Simulation summary

a free-standing (101) film of 6 cation layers cut from tetragonal (P42/nmc) Hf0.5Zr0.5O2, indexed on a 3.6 × 3.6 × 5.2 Å cell, Hf and Zr in alternate planes, with 2 H2O taken up on each face, doped with 1 Ti for Hf per 45 Å² cell, dopants in the second cation layer at the face with the higher vacuum level before doping
functional: r2SCAN+rVV10
remark: not checked against measurements
mean CN_eff(Ti): 4.1
mean Ti bond distance: 1.885 angstrom
average Bader charge on the titanium atoms: 2.31 e
bond-vector change averaged over bonds far from the dopants: 0.01 angstrom